{"compound": "(101)-oriented alpha-cristobalite SiO2 with a silanol number of 4.9 OH/nm2 (all single silanols)", "system": "reaction O-Sn(NMe2)2(OH)* + H2O → O-Sn(NMe2)(OH)2* + HNMe2 (co-reactant's ligand exchange; following O-H* + Sn(NMe2)4 → O-Sn(NMe2)3* + HNMe2 and then O-Sn(NMe2)3* + H2O → O-Sn(NMe2)2(OH)* + HNMe2; the grafted Sn is bonded to one O of the surface), in-plane supercell area of 1.63 nm²", "method": "transition-state theory on HSE06-D3(BJ)//r2SCAN+rVV10 with a CCSD(T) cluster correction", "remark": "r2SCAN+rVV10 missed its lab check on barriers; the products lie above the transition state", "log10 of the rate constant (s⁻¹) for reaction from the adsorbed state at 300 °C": 8.6, "log10 of the rate constant (s⁻¹) for reaction from the adsorbed state at 400 °C": 9.1}